Computed values

ordered P₂Se₀.₅Te₂.₅ in C2/m, No. 12 / r2SCAN / ⟨d⟩ from the P site to its 6 NNs: 2.821 Å
Sc4GeSe2P in P2/m / r2SCAN / ⟨d⟩ from the P site to its 6 NNs: 2.651 Å